First-principles data

initially bare Si0.5Ge0.5(100)-p(2×2) with buckled dimers after adsorption of 6.5 O per nm², 1.23 nm² surface cell; r2SCAN+rVV10 (remark: a rebuilt layer, which a real surface needn't reach; from a provisional projection; one random arrangement of the alloy); average O-Si ICOHP for added O bonded to 2 Si (at least one of them more than 0.6 Å above the O): -8.46 eV; mean ICOBI per O–Si bond for added O coordinated to 2 Si and lying more than 0.6 Å below at least one of them: 0.74